WMoTe4 in Cm, sheet, 1 layer
functional: r²SCAN+rVV10
CBM depth below vacuum: 3.81 eV

SbVC₂ in #160, 2D slab, layer number N = 1
functional: PBE+D2
remark: doubtful
CBM depth below vacuum: 5.27 eV

ordered Cd₀.₅Hg₀.₅Te(110) slab in #26, 4.0 Å slab
functional: DFT-PBEsol
CBM depth below vacuum: 3.86 eV

MgSiO₃(001) slab in #12, 11.0 Å slab
functional: DFT (LDA)
CBM depth below vacuum: 3.71 eV

LaNO₄(110) slab in #141, 5.0 Å slab
functional: DFT-PBE
CBM depth below vacuum: 3.25 eV

GaP(110) slab, 9.7 Å slab
functional: DFT-r2SCAN
CBM depth below vacuum: 4.31 eV
experiment: electron affinity = 3.45 eV (single crystal, (110) face, cleaved surface, approximate preliminary value, photoemission)

PtSnSe₄ in #12, 2D slab, 2L
functional: PBE+D3(BJ)
CBM depth below vacuum: 4.77 eV

2H-SiC(101̄0) slab in #186, 10.7 Å slab, dangling bonds saturated with H
functional: DFT-PBE
CBM depth below vacuum: 2.19 eV

gamma-GaSe in #160, 2D slab, layer number N = 1
functional: DFT-r2SCAN
CBM depth below vacuum: 3.59 eV
experiment: GaSe (phase not stated): electron affinity = 3.35 eV

rock-salt KF(110) slab, 9.4 Å slab
functional: DFT-PBEsol
CBM depth below vacuum: 0.86 eV

ReCu₂Br₆ in #148, 2D slab, 2L
functional: rev-vdW-DF2
CBM depth below vacuum: 5.44 eV

SnSe₂(110) slab in #122, 8.9 Å slab
functional: HSE06@PBE
CBM depth below vacuum: 4.63 eV
experiment: SnSe2 (P-3m1): electron affinity = 5.18 eV (n-type)

β-AlGaO₃(100) slab, 11.7 Å slab
functional: DFT-PBEsol
CBM depth below vacuum: 3.71 eV

Mg₂H₂O₃ in #164, 2D slab, 2L
functional: DFT-r2SCAN
CBM depth below vacuum: 0.54 eV

ferroelectric LiTaO3 in R3c, (11-20) surface, 10.4 Å film
functional: HSE06@PBE
CBM depth below vacuum: 2.59 eV

In4GaAs5 in Imm2, (010) surface, 10.8 Å film
functional: DFT-HSE06
CBM depth below vacuum: 4.07 eV